Simulation summary

| crystal | functional | remark | log10 of the backward rate constant in s⁻¹ (300 °C, per site at unit coverages) |
|---|---|---|---|
| the reaction Zn(C2H5)2F* + MoF4* → Mo(C2H5)F4* + Zn(C2H5)F* on Mo(110) | harmonic transition-state theory on r2SCAN+rVV10//rev-vdW-DF2 | the same calculation in rev-vdW-DF2 missed its lab check on barriers; the barrier may be far too high, as the path may not begin at the reactant's lowest pose; only an estimate, as no saddle converged | 5.0 |